First-principles data

| Compound | Symmetry | Case | Theory | Remark | Result |
|---|---|---|---|---|---|
| As1 Ba4 Cl1 Se2 | P2/m | Si_{As}, 1 in 4 | r2SCAN+D3(BJ) | - | net spin magnetic moment per cell 1 μ_B; maximum atom-resolved spin moment 0.546 μ_B |
| stannite-type copper cadmium tin selenide | - | Ta_{Sn}, 1 in 4 | r2SCAN | doubtful: the moment doesn't fit the electron count, so bands are partly filled on this k-mesh | net spin magnetic moment per cell 0.555 μ_B; maximum atom-resolved spin moment 0.317 μ_B |
| K1 La1 O6 Ti2 | P4/mmm | neutral V_{Ti}, 40-atom cell | PBEsol | doubtful: the moment doesn't fit the electron count, so bands are partly filled on this k-mesh | net spin magnetic moment per cell 3.558 μ_B; maximum atom-resolved spin moment 0.648 μ_B |
| ordered Mg0.25Cd0.75S0.5Se0.5 | Amm2 | Sb_{Se}, 1 in 8 | r2SCAN | doubtful | net spin magnetic moment per cell 0.333 μ_B; maximum atom-resolved spin moment 0.098 μ_B |
| ordered Cs1.5Na1.5As | R-3m | Cd_{Na}, 1 in 12 | r2SCAN+rVV10 | doubtful | net spin magnetic moment per cell 0.223 μ_B; maximum atom-resolved spin moment 0.005 μ_B |
| Mg3Gd | Fm-3m | neutral Mg vacancy (next to 4 Gd and 4 Mg), 32-atom cell | PBEsol | not the ground state; doubtful | net spin magnetic moment per cell 57.87 μ_B |
| F6 In1 Rh1 | R-3 | Ni_{Rh}, 1 in 4 | AM05 | doubtful | net spin magnetic moment per cell 3 μ_B |
| ordered Mg0.25Zn0.75O | Pmc21 | N_{O} (site 3 of 4), 1 in 16 | mBEEF | - | net spin magnetic moment per cell 1 μ_B; maximum atom-resolved spin moment 0.510 μ_B |
| ordered In0.2Al0.8P0.2As0.8 | R3m | Ge_{As} (site 3 of 4), 1 in 16 | r2SCAN+rVV10 | doubtful: the moment doesn't fit the electron count, so bands are partly filled on this k-mesh | net spin magnetic moment per cell 0.541 μ_B; maximum atom-resolved spin moment 0.088 μ_B |
| CrIr7 | Fm-3m | Au substituting for Ir (next to 12 Ir), 1 in 28 | PBEsol | doubtful | net spin magnetic moment per cell 5.631 μ_B |
| bridgmanite (magnesium metasilicate) | Pnma | Fe_{Mg}, 1 in 8 | PBEsol+SOC | - | net spin magnetic moment per cell 3.998 μ_B; maximum atom-resolved spin moment 3.514 μ_B; maximum absolute site-resolved orbital moment m_orb 0.104 μ_B |
| GdTlS2 | R-3m | P substituting for S, 25% P | AM05+U | doubtful | net spin magnetic moment per cell 14.02 μ_B; maximum atom-resolved spin moment 6.894 μ_B |
| ZrSnS3Se | P3m1 | Sb substituting for Sn (site 1 of 2), 1 in 6 | optB88-vdW | doubtful | net spin magnetic moment per cell 0.110 μ_B; maximum atom-resolved spin moment 0.016 μ_B |
| As1 Cl1 Se1 | - | neutral As_{Se} in a sheet, 36-atom cell | PBEsol+D3(BJ) | doubtful: the moment doesn't fit the electron count, so bands are partly filled on this k-mesh | net spin magnetic moment per cell 0.509 μ_B; maximum atom-resolved spin moment 0.028 μ_B |
| Ba4 La1 O12 Ru3 | R-3m | Mo_{Ru} (site 1 of 2), 1 in 6 | HSE12 | not the ground state | net spin magnetic moment per cell 8.005 μ_B; maximum atom-resolved spin moment 1.387 μ_B |
| As2 Ga1 In2 P1 | P3m1 | neutral V_{Ga} (next to 3 As and 1 P), 48-atom cell | r2SCAN+D3(BJ) | doubtful: the moment doesn't fit the electron count, so bands are partly filled on this k-mesh | net spin magnetic moment per cell 1.649 μ_B; maximum atom-resolved spin moment 0.215 μ_B |